Simulation summary

| Formula | System | Theory | Remark | d_min(Hf–O) [angstrom] | Maximum bond distance r_max(Hf–O) [angstrom] | Hf–O bond length to the adsorbate [angstrom] |
|---|---|---|---|---|---|---|
| am-HfO2 with a surface OH concentration of 6.7 per nm² | surface Hf atom (bonded to 6 O, and to O of the adsorbate; 3.2 Å below the adsorbate-free surface's top heavy atom) beside intact adsorbed AlMe2(OiPr), adsorbate coverage of 0.84 per nm² | r2SCAN+rVV10 | one small patch, and a learned potential made the glass | 2.04 | 2.24 | 2.23 |